Relaxed structures from a DFT study of a Si vacancy near the interface of SiO2 on 4H-SiC(1-100)

They can include metastable forms and reference structures, such as a clean host or a free molecule. Learned potentials proposed many of the starting structures, and made any amorphous part.

A periodic cell (C80H4O69Si111, charge +1, net moment 1 μB), relaxed in r2SCAN:
264
Lattice="12.3112 0 0 0 10.0772 0 -0.1149 0.7693 25.09" pbc="T T T"
Si 7.5 5.174 0.118
C 7.71 7.08 0.142
H 3.02 9.969 0.18
Si 10.719 5.133 0.333
Si 1.516 5.276 0.332
C 1.503 7.149 0.303
C 4.441 4.699 0.41
C 10.723 7.024 0.355
Si 6.048 7.858 0.826
C 5.842 4.592 1.014
C 9.07 4.549 1.093
C 6.149 9.723 1.1
Si 12.275 2.635 1.154
Si 3.006 2.671 1.171
Si 6.064 2.671 1.153
Si 9.162 2.707 1.203
C -0.002 4.523 1.162
C 3.163 4.616 1.186
Si 12.254 7.739 1.205
Si 3.003 7.756 1.248
Si 9.171 7.755 1.166
C 3.037 9.619 1.219
C 12.226 9.618 1.196
C 9.176 9.654 1.154
Si 4.593 0.19 2.029
C 4.538 2.073 2.026
Si 1.472 0.166 2.064
Si 7.644 0.197 2.062
Si 10.702 0.179 2.087
C 1.495 2.065 2.053
C 7.612 2.106 2.053
C 10.718 2.081 2.058
C 6.068 7.136 2.74
Si 6.03 5.243 2.86
Si 9.133 5.217 2.888
Si 12.256 5.192 2.945
C 9.169 7.111 2.916
Si 3.049 5.222 2.986
C 3.013 7.105 2.98
C 12.251 7.089 2.954
Si 1.484 2.693 3.837
Si 4.551 2.698 3.825
Si 7.622 2.715 3.822
Si 10.712 2.701 3.826
C 1.491 4.58 3.826
C 4.565 4.589 3.835
C 7.589 4.606 3.762
C 10.689 4.589 3.791
Si 4.58 7.747 3.785
Si 7.612 7.742 3.751
Si 10.705 7.729 3.831
C 1.475 9.62 3.832
C 4.575 9.632 3.801
C 7.637 9.629 3.814
C 10.707 9.619 3.842
Si 1.465 7.732 3.858
Si 3.025 0.174 4.707
Si 6.104 0.182 4.707
Si 9.171 0.181 4.722
Si 12.247 0.178 4.728
C 3.019 2.072 4.705
C 6.093 2.076 4.691
C 9.168 2.082 4.703
C 12.249 2.076 4.708
C 7.625 7.123 5.545
Si 1.48 5.22 5.621
Si 4.565 5.226 5.606
Si 7.62 5.231 5.566
Si 10.703 5.224 5.584
C 1.478 7.112 5.624
C 4.577 7.12 5.569
C 10.712 7.114 5.598
Si 3.016 2.701 6.483
Si 6.102 2.703 6.467
Si 9.179 2.706 6.487
Si 12.245 2.703 6.488
C 3.025 4.592 6.498
C 6.098 4.59 6.465
C 9.169 4.596 6.461
C 12.237 4.592 6.484
Si 3.034 7.738 6.489
Si 6.11 7.746 6.47
Si 9.17 7.744 6.473
Si 12.244 7.739 6.51
C 3.023 9.626 6.479
C 6.108 9.632 6.474
C 9.182 9.632 6.489
C 12.251 9.627 6.496
C 4.564 2.076 7.328
C 1.468 2.077 7.358
C 7.64 2.079 7.352
C 10.719 2.087 7.391
Si 1.479 10.259 7.379
Si 4.567 10.258 7.358
Si 7.647 10.263 7.373
Si 10.72 10.265 7.396
Si 6.102 5.225 8.237
C 6.124 7.117 8.237
Si 3.029 5.222 8.29
Si 9.181 5.229 8.255
Si 12.236 5.225 8.28
C 3.04 7.116 8.27
C 9.181 7.122 8.252
C 12.246 7.117 8.287
Si 1.462 2.697 9.134
Si 4.572 2.705 9.086
Si 7.642 2.708 9.127
C 1.463 4.588 9.149
C 7.635 4.595 9.094
Si 4.603 7.732 9.144
C 4.576 9.616 9.12
C 7.659 9.634 9.144
Si 10.726 2.713 9.188
C 4.587 4.594 9.165
C 10.703 4.605 9.201
Si 1.489 7.742 9.157
Si 7.653 7.749 9.152
Si 10.703 7.748 9.182
C 1.478 9.629 9.154
C 10.732 9.637 9.173
C 3.029 2.049 9.914
C 6.089 2.071 9.961
C 9.174 2.079 10.022
Si 3.04 10.228 10.01
Si 6.109 10.264 9.999
C -0.04 2.098 10.11
Si -0.046 10.27 10.089
Si 9.196 10.274 10.053
Si 7.631 5.237 10.844
Si 1.464 5.236 10.923
C 1.499 7.127 10.933
C 4.649 7.115 10.928
C 7.664 7.135 10.936
Si 4.632 5.222 10.984
Si 10.701 5.259 11.017
C 10.692 7.152 10.989
Si 3.018 2.701 11.617
Si 6.05 2.679 11.718
C 3.017 4.59 11.744
Si 9.192 2.686 11.797
C 9.107 4.562 11.768
Si 3.094 7.701 11.774
Si -0.05 7.764 11.814
Si 6.159 7.804 11.838
C 3.058 9.571 11.789
C 6.122 9.677 11.765
C 9.207 9.696 11.844
Si -0.034 2.756 11.935
C 6.192 4.553 11.856
C 12.247 4.651 11.932
Si 9.16 7.819 11.878
C -0.036 9.628 11.886
C 4.498 2.092 12.591
C 7.587 2.119 12.633
C 1.595 2.051 12.655
C 10.716 2.091 12.721
Si 1.556 10.222 12.692
Si 4.575 10.278 12.655
Si 7.633 10.331 12.679
Si 10.75 10.295 12.805
O 8.691 4.947 13.139
O 3.272 6.933 13.228
O 12.213 7.104 13.316
Si 7.148 4.454 13.521
Si 2.982 5.341 13.452
O 6.374 7.5 13.466
O 8.965 7.563 13.51
Si 0.07 5.508 13.625
H 10.644 2.485 13.745
O 7.294 2.841 13.885
O 2.11 2.526 13.955
Si 3.755 2.781 14.129
H 4.608 9.819 14.058
O 1.556 5.256 14.194
O 1.735 9.71 14.217
O 7.598 9.723 14.194
O 4 4.409 14.321
Si 7.65 8.093 14.343
O 10.841 9.845 14.381
O 11.4 5.08 14.832
O 6.66 5.145 14.859
O 4.205 2.09 15.491
O 2.828 7.742 15.747
Si 1.792 9 15.665
O 7.667 7.821 15.939
Si 11.219 9.421 15.906
O 0.267 8.528 15.971
Si 11.385 4.692 16.404
Si 6.156 5.168 16.39
O 11.063 3.108 16.513
O 5.121 6.414 16.48
O 9.992 8.662 16.6
O 2.32 10.107 16.74
O 11.544 0.619 16.835
Si 4.028 7.533 16.832
Si 4.243 2.853 16.919
O 5.545 3.78 16.951
O 3.02 3.895 17.118
O 10.189 5.487 17.123
O 4.664 9.035 17.091
O 0.505 4.94 17.171
Si 8.541 8.355 17.235
O 7.485 5.26 17.258
Si 11.768 2.037 17.5
O 1.015 2.427 17.707
Si 3.628 10.166 17.708
O 4.218 1.584 17.933
Si 1.596 3.935 17.855
Si 8.848 5.55 18.023
O 7.851 9.663 17.959
O 3.297 7.116 18.227
O 8.696 7.157 18.354
O 11.158 2.163 18.988
O 8.958 4.389 19.17
O 3.224 9.617 19.185
O 1.882 4.317 19.41
Si 3.411 8.045 19.549
Si 8.125 10.22 19.487
O 9.701 9.803 19.61
O 8.001 1.796 19.782
O 4.904 7.827 20.118
Si 8.645 3.26 20.32
O 11.808 8.182 20.416
O 2.207 7.628 20.52
O 7.123 9.338 20.469
Si 11.376 2.19 20.59
Si 10.757 9.392 20.76
Si 1.314 4.349 20.916
Si 6.199 8.103 21.034
O 11.598 0.665 21.113
O 9.994 2.84 21.128
O 0.308 3.095 21.112
O 0.519 5.754 21.123
Si 0.735 7.366 21.114
O 6.983 6.685 21.202
O 7.819 4.164 21.43
O 9.725 8.958 21.924
O 2.584 4.18 22.002
Si 7.816 5.638 22.127
O 9.261 6.395 22.363
O 5.583 8.393 22.504
O 0.793 7.911 22.625
Si 9.412 7.873 23.042
O 3.137 8.868 23.426
Si 2.773 4.452 23.578
O 5.02 10.676 23.597
O 7.245 5.469 23.656
Si 1.535 8.779 23.735
Si 4.734 9.058 23.68
O 0.877 10.29 23.746
O 7.674 0.942 23.831
O 10.534 0.85 23.887
O 1.543 5.439 23.916
O 8.034 8.239 23.872
H 10.684 5.46 24.024
O 10.69 8.099 24.028
O 4.199 5.289 24.177
Si 6.204 1.223 24.502
Si 12.024 1.011 24.565
Si 9.103 1.211 24.58
O 2.828 3.182 24.608
O 5.974 2.823 24.722
O -0.069 2.636 24.768
O 9.106 2.832 24.795

A periodic cell (C80H4O69Si111, charge +1, net moment 1 μB), relaxed in r2SCAN:
264
Lattice="12.3112 0 0 0 10.0772 0 -0.1149 0.7693 25.09" pbc="T T T"
Si 7.595 5.165 0.143
C 4.607 7.541 0.131
C 7.775 7.067 0.153
C 1.462 7.167 0.199
H 2.999 10.036 0.158
Si 10.691 5.123 0.337
Si 1.325 5.277 0.278
C 10.724 7.016 0.344
C 2.91 4.552 0.977
Si 6.174 7.793 1.049
Si 2.96 2.671 1.102
Si 6.082 2.668 1.146
C 9.121 4.539 1.134
Si 3.025 7.751 1.095
C 6.169 9.685 1.125
Si 12.248 2.638 1.159
Si 9.157 2.691 1.228
C 6.282 4.489 1.209
C 12.213 4.526 1.197
Si 9.204 7.768 1.201
Si 12.264 7.757 1.173
C 3.014 9.633 1.18
C 9.181 9.649 1.166
C 12.207 9.626 1.18
Si 1.461 0.169 2.041
Si 4.577 0.188 2.002
C 1.476 2.049 2.035
C 4.523 2.084 1.982
Si 7.66 0.187 2.087
Si 10.705 0.181 2.095
C 7.626 2.07 2.082
C 10.712 2.072 2.078
Si 3.096 5.238 2.801
C 6.158 7.12 2.837
Si 6.135 5.223 2.904
Si 9.175 5.208 2.92
Si 12.263 5.194 2.942
C 3.061 7.119 2.866
C 9.206 7.106 2.936
C 12.278 7.093 2.927
Si 1.505 2.695 3.8
Si 4.561 2.701 3.778
Si 7.648 2.702 3.838
Si 10.731 2.698 3.839
C 1.541 4.586 3.753
C 4.584 4.595 3.761
C 7.662 4.591 3.833
C 10.721 4.586 3.823
Si 1.516 7.725 3.803
Si 4.601 7.745 3.759
Si 7.664 7.736 3.813
Si 10.747 7.73 3.835
C 1.495 9.613 3.81
C 4.59 9.631 3.782
C 7.664 9.619 3.839
C 10.73 9.616 3.848
Si 3.042 0.175 4.686
Si 6.116 0.182 4.7
Si 9.199 0.179 4.736
Si 12.277 0.176 4.718
C 3.038 2.073 4.683
C 6.101 2.076 4.681
C 9.195 2.074 4.723
C 12.278 2.076 4.704
C 4.598 7.119 5.547
Si 1.524 5.218 5.568
Si 4.581 5.223 5.556
Si 7.667 5.224 5.603
Si 10.736 5.221 5.598
C 1.516 7.109 5.583
C 7.67 7.116 5.585
C 10.745 7.111 5.602
Si 3.04 2.699 6.46
Si 6.117 2.702 6.454
Si 9.208 2.703 6.497
Si 12.277 2.702 6.478
C -0.028 4.592 6.469
C 3.054 4.589 6.47
C 6.113 4.59 6.451
C 9.21 4.592 6.492
Si -0.027 7.735 6.492
Si 3.059 7.736 6.468
Si 6.131 7.743 6.464
Si 9.209 7.742 6.491
C -0.03 9.624 6.489
C 3.046 9.625 6.465
C 6.128 9.629 6.47
C 9.211 9.629 6.501
C 4.584 2.074 7.321
C 7.658 2.079 7.349
Si 4.586 10.257 7.349
C 1.498 2.076 7.352
C 10.752 2.085 7.394
Si 1.506 10.258 7.371
Si 7.668 10.262 7.37
Si 10.752 10.263 7.396
Si 6.119 5.224 8.226
C 6.145 7.116 8.232
Si -0.039 5.224 8.267
Si 3.054 5.221 8.268
Si 9.213 5.228 8.268
C -0.033 7.116 8.276
C 3.064 7.115 8.255
C 9.214 7.12 8.265
Si 1.49 2.696 9.126
Si 4.592 2.704 9.077
Si 7.662 2.708 9.12
C 1.494 4.586 9.143
C 7.655 4.595 9.092
Si 1.517 7.741 9.148
Si 4.624 7.732 9.136
Si 7.677 7.749 9.149
C 1.504 9.628 9.15
C 4.598 9.616 9.115
C 7.681 9.634 9.142
Si 10.757 2.713 9.185
C 4.608 4.593 9.157
C 10.738 4.604 9.204
Si 10.736 7.747 9.182
C 10.76 9.636 9.173
C 3.054 2.047 9.914
C 6.109 2.071 9.958
C 9.198 2.079 10.017
Si 3.063 10.227 10.007
Si 6.129 10.264 9.995
Si 9.221 10.272 10.049
C -0.011 2.097 10.109
Si -0.02 10.269 10.087
Si 7.65 5.239 10.84
Si 1.489 5.236 10.918
C 1.524 7.127 10.927
C 4.67 7.116 10.921
C 7.686 7.136 10.933
Si 4.651 5.223 10.975
Si 10.73 5.258 11.017
C 10.719 7.15 10.991
Si 3.041 2.702 11.614
Si 6.067 2.681 11.711
C 3.041 4.59 11.741
Si 9.217 2.687 11.788
C 9.126 4.563 11.768
Si 3.116 7.701 11.771
Si -0.024 7.764 11.813
Si 6.18 7.804 11.833
C 3.08 9.571 11.788
C 6.143 9.679 11.762
C 9.229 9.695 11.841
Si -0.009 2.757 11.93
C 6.212 4.553 11.853
C -0.039 4.651 11.936
Si 9.182 7.817 11.877
C -0.014 9.627 11.885
C 4.52 2.092 12.594
C 7.608 2.119 12.633
C 1.619 2.049 12.656
C 10.737 2.09 12.718
Si 1.575 10.22 12.692
Si 4.596 10.278 12.655
Si 7.655 10.329 12.677
Si 10.772 10.294 12.806
O 8.71 4.946 13.138
O 3.296 6.933 13.225
O 12.245 7.106 13.315
Si 7.163 4.459 13.518
Si 3.007 5.342 13.45
O 6.393 7.498 13.46
O 8.983 7.563 13.508
Si 0.095 5.511 13.632
H 10.667 2.487 13.74
O 7.324 2.842 13.877
O 2.129 2.523 13.953
Si 3.773 2.781 14.133
H 4.629 9.819 14.059
O 1.583 5.254 14.195
O 1.743 9.705 14.215
O 7.617 9.722 14.19
O 4.021 4.408 14.32
Si 7.666 8.092 14.341
O 10.85 9.852 14.384
O 11.429 5.099 14.846
O 6.664 5.139 14.857
O 4.212 2.093 15.499
O 2.824 7.74 15.744
Si 1.791 9 15.667
O 7.671 7.822 15.935
Si 11.218 9.435 15.916
O 0.263 8.535 15.975
Si 11.404 4.704 16.419
Si 6.156 5.167 16.39
O 11.086 3.118 16.504
O 5.113 6.408 16.479
O 9.979 8.695 16.609
O 2.323 10.112 16.732
O 11.552 0.632 16.841
Si 4.017 7.525 16.837
Si 4.248 2.85 16.933
O 5.552 3.777 16.954
O 3.027 3.891 17.145
O 10.197 5.492 17.13
O 4.656 9.024 17.101
O 0.517 4.944 17.202
O 7.49 5.272 17.247
Si 8.528 8.369 17.241
Si 11.774 2.051 17.508
O 1.02 2.43 17.733
Si 3.623 10.16 17.713
O 4.226 1.574 17.938
Si 1.606 3.937 17.895
Si 8.849 5.559 18.021
O 7.804 9.663 17.957
O 3.27 7.107 18.222
O 8.694 7.166 18.353
O 11.142 2.193 18.985
O 8.941 4.396 19.167
O 3.196 9.611 19.181
O 1.895 4.308 19.449
Si 3.354 8.035 19.549
Si 8.06 10.236 19.486
O 9.637 9.835 19.606
O 7.946 1.815 19.782
O 4.841 7.809 20.134
Si 8.614 3.272 20.318
O 11.73 8.196 20.319
O 2.119 7.629 20.485
O 7.057 9.347 20.466
Si 11.356 2.209 20.589
Si 10.713 9.413 20.728
Si 1.282 4.378 20.944
O 0.418 5.757 21.04
Si 0.632 7.364 21.044
Si 6.13 8.116 21.049
O 11.569 0.672 21.084
O 9.962 2.841 21.122
O 0.286 3.105 21.126
O 6.932 6.712 21.247
O 7.794 4.19 21.424
O 9.707 8.98 21.919
O 2.518 4.308 22.071
Si 7.79 5.654 22.139
O 9.235 6.425 22.348
O 5.497 8.43 22.507
O 0.606 7.9 22.562
Si 9.383 7.897 23.028
O 2.913 9.03 23.06
Si 4.458 9.086 23.53
Si 1.395 8.811 23.611
O 4.947 10.648 23.635
Si 2.559 4.504 23.691
O 7.273 5.47 23.683
O 0.748 10.316 23.679
O 7.639 0.91 23.832
O 10.472 0.862 23.875
O 1.156 5.306 23.912
O 8.015 8.262 23.894
H 10.64 5.47 24.021
O 10.636 8.131 24.046
Si 6.165 1.169 24.51
Si 11.957 1.037 24.553
Si 9.055 1.21 24.585
O 2.735 3.111 24.553
O 5.974 2.773 24.733
O 3.57 5.492 24.714
O 12.166 2.655 24.768
O 9.062 2.829 24.814

A periodic cell (C80H4O69Si111), relaxed in r2SCAN:
264
Lattice="12.3112 0 0 0 10.0772 0 -0.1149 0.7693 25.09" pbc="T T T"
Si 7.471 5.183 0.133
C 7.667 7.083 0.142
H 3.031 9.956 0.19
Si 10.706 5.131 0.342
Si 1.509 5.28 0.348
C 1.525 7.148 0.316
C 4.417 4.78 0.436
C 10.711 7.023 0.36
Si 5.923 7.859 0.72
C 5.835 4.6 1.033
C 9.057 4.547 1.099
C 6.119 9.725 1.082
Si 12.271 2.63 1.161
Si 3.002 2.689 1.178
Si 6.05 2.692 1.162
Si 9.15 2.704 1.211
C 12.294 4.52 1.172
C 3.135 4.606 1.209
Si 3.121 7.7 1.228
Si 12.266 7.73 1.2
Si 9.141 7.75 1.162
C 3.036 9.599 1.228
C 9.163 9.649 1.159
C 12.217 9.609 1.202
Si 4.581 0.19 2.023
C 4.53 2.076 2.035
Si 1.477 0.15 2.057
Si 7.617 0.184 2.053
Si 10.692 0.171 2.087
C 1.489 2.052 2.055
C 7.601 2.097 2.058
C 10.71 2.075 2.064
C 6.072 7.13 2.783
Si 9.123 5.214 2.891
Si 12.25 5.187 2.949
Si 6.027 5.256 2.871
C 9.162 7.107 2.918
Si 3.038 5.223 2.995
C 3.013 7.099 2.999
C 12.248 7.084 2.957
Si 1.478 2.686 3.833
Si 4.545 2.697 3.823
Si 7.616 2.709 3.822
Si 10.705 2.696 3.828
C 1.48 4.573 3.837
C 4.557 4.583 3.844
C 7.586 4.598 3.772
C 10.682 4.584 3.798
Si 4.584 7.739 3.789
Si 7.596 7.731 3.751
Si 10.7 7.722 3.825
C 1.47 9.613 3.836
C 4.571 9.629 3.806
C 7.628 9.622 3.815
C 10.701 9.613 3.845
Si 1.472 7.723 3.851
Si 3.022 0.169 4.702
Si 6.097 0.178 4.703
Si 9.163 0.175 4.716
Si 12.244 0.171 4.723
C 3.012 2.067 4.71
C 6.088 2.072 4.697
C 9.163 2.076 4.709
C 12.243 2.07 4.713
Si 1.474 5.216 5.621
Si 4.56 5.224 5.605
Si 7.617 5.229 5.567
Si 10.698 5.219 5.584
C 1.472 7.108 5.63
C 4.573 7.118 5.586
C 7.627 7.12 5.558
C 10.708 7.109 5.601
Si 3.012 2.697 6.48
Si 6.098 2.7 6.464
Si 9.175 2.702 6.486
Si 12.241 2.699 6.485
C 3.02 4.588 6.504
C 6.094 4.587 6.471
C 9.166 4.592 6.469
C 12.232 4.588 6.491
Si 3.03 7.733 6.489
Si 6.108 7.741 6.471
Si 9.167 7.739 6.473
Si 12.241 7.734 6.507
C 3.019 9.622 6.483
C 6.106 9.628 6.479
C 9.178 9.628 6.492
C 12.246 9.622 6.498
C 4.56 2.073 7.331
C 1.463 2.074 7.362
C 7.636 2.075 7.356
C 10.715 2.083 7.396
Si 1.475 10.255 7.375
Si 4.564 10.254 7.354
Si 7.643 10.259 7.371
Si 10.716 10.261 7.392
Si 6.1 5.222 8.236
C 6.123 7.114 8.244
Si 3.026 5.219 8.289
Si 9.179 5.226 8.255
Si 12.232 5.221 8.279
C 3.036 7.113 8.277
C 9.181 7.119 8.259
C 12.243 7.114 8.292
Si 1.459 2.694 9.132
Si 4.569 2.702 9.084
Si 7.639 2.705 9.124
C 7.632 4.592 9.099
Si 4.601 7.729 9.143
C 4.574 9.614 9.122
C 7.657 9.631 9.147
Si 10.723 2.71 9.186
C 1.46 4.585 9.154
C 4.585 4.591 9.169
C 10.7 4.602 9.207
Si 1.486 7.739 9.156
Si 7.652 7.746 9.152
Si 10.702 7.745 9.182
C 1.475 9.626 9.157
C 10.729 9.634 9.175
C 3.026 2.046 9.916
C 6.085 2.069 9.963
C 9.171 2.076 10.024
Si 3.037 10.225 10.007
Si 6.106 10.262 9.997
C -0.042 2.095 10.113
Si 9.194 10.271 10.052
Si 12.262 10.268 10.086
Si 7.63 5.235 10.844
Si 1.461 5.234 10.922
C 1.496 7.125 10.937
C 4.648 7.114 10.931
C 7.663 7.133 10.94
Si 4.63 5.22 10.982
Si 10.699 5.257 11.017
C 10.691 7.15 10.993
Si 3.016 2.7 11.614
Si 6.048 2.677 11.716
C 3.016 4.588 11.745
Si 9.19 2.685 11.795
C 9.105 4.56 11.77
Si 3.093 7.699 11.773
Si -0.051 7.762 11.816
Si 6.158 7.802 11.837
C 3.057 9.57 11.79
C 6.12 9.675 11.766
C 9.206 9.694 11.847
Si -0.036 2.755 11.932
C 6.19 4.551 11.859
C 12.245 4.649 11.935
Si 9.159 7.817 11.877
C -0.037 9.626 11.888
C 4.496 2.091 12.593
C 7.585 2.118 12.634
C 1.594 2.052 12.654
C 10.713 2.09 12.721
Si 1.555 10.225 12.687
Si 4.573 10.277 12.653
Si 7.631 10.33 12.677
Si 10.751 10.295 12.803
O 8.69 4.944 13.143
O 3.271 6.93 13.227
O 12.211 7.102 13.321
Si 2.982 5.339 13.449
Si 7.146 4.451 13.519
O 6.374 7.5 13.469
O 8.967 7.563 13.511
Si 0.07 5.505 13.626
H 10.643 2.485 13.745
O 7.292 2.839 13.888
O 2.108 2.526 13.955
Si 3.753 2.781 14.127
H 4.606 9.82 14.058
O 1.557 5.256 14.196
O 1.737 9.729 14.218
O 7.599 9.723 14.194
O 3.998 4.409 14.323
Si 7.652 8.094 14.34
O 10.851 9.855 14.384
O 11.407 5.074 14.839
O 6.66 5.143 14.859
O 4.202 2.094 15.493
O 2.846 7.756 15.716
Si 1.807 9.011 15.66
O 7.675 7.823 15.936
Si 11.234 9.424 15.906
O 0.285 8.536 15.97
Si 11.393 4.69 16.412
Si 6.162 5.168 16.391
O 11.069 3.106 16.526
O 5.123 6.412 16.482
O 10.016 8.639 16.583
O 2.335 10.108 16.743
O 11.543 0.618 16.847
Si 4.029 7.535 16.817
Si 4.248 2.853 16.922
O 5.552 3.779 16.951
O 3.028 3.895 17.131
O 10.197 5.491 17.125
O 4.675 9.032 17.082
O 0.512 4.937 17.18
Si 8.561 8.36 17.223
O 7.493 5.263 17.256
Si 11.776 2.036 17.514
O 1.025 2.425 17.708
Si 3.645 10.162 17.711
O 4.234 1.582 17.932
Si 1.603 3.935 17.873
O 7.904 9.692 17.923
Si 8.854 5.556 18.025
O 3.258 7.125 18.191
O 8.701 7.165 18.347
O 11.178 2.171 19.005
O 8.967 4.398 19.171
O 3.249 9.609 19.185
O 1.888 4.314 19.423
Si 3.432 8.028 19.528
Si 8.164 10.23 19.463
O 9.738 9.809 19.602
O 8.031 1.805 19.769
O 4.957 7.777 19.994
Si 8.654 3.273 20.327
O 11.848 8.206 20.424
O 7.152 9.328 20.399
O 2.247 7.617 20.522
Si 11.389 2.206 20.611
Si 10.776 9.398 20.773
Si 1.331 4.366 20.94
Si 6.208 8.106 20.964
O 11.6 0.681 21.133
O 10.005 2.862 21.134
O 0.319 3.111 21.128
O 0.532 5.772 21.119
Si 0.77 7.382 21.129
O 6.982 6.692 21.201
O 7.815 4.172 21.426
O 9.73 8.947 21.914
O 2.6 4.217 22.016
Si 7.807 5.646 22.139
O 9.257 6.394 22.356
O 5.527 8.492 22.358
O 0.836 7.927 22.632
Si 9.4 7.872 23.045
O 3.164 8.917 23.448
O 5.03 10.765 23.517
Si 2.791 4.492 23.602
Si 4.785 9.129 23.626
O 7.238 5.472 23.662
O 7.671 0.955 23.834
Si 1.571 8.791 23.761
O 0.872 10.289 23.754
O 10.527 0.847 23.893
O 1.514 5.425 23.934
O 8.014 8.229 23.859
H 10.672 5.456 24.033
O 10.679 8.094 24.027
O 4.17 5.376 24.178
Si 6.188 1.251 24.49
Si 12.019 1.004 24.574
Si 9.095 1.21 24.588
O 2.852 3.205 24.611
O 5.984 2.853 24.729
O -0.079 2.63 24.774
O 9.108 2.832 24.803
